Calculated properties

| Formula | Space group | Case | Method | Remark | Largest on-site spin moment [μB] |
|---|---|---|---|---|---|
| Bi1 Hf2 Na1 O6 | C2/m | vanadium at the Hf position, sublattice concentration 1/6 | r2SCAN+D3(BJ) | doubtful: differences from other cells or methods may come from unequal k-meshes, smearings or other settings | 0.768 |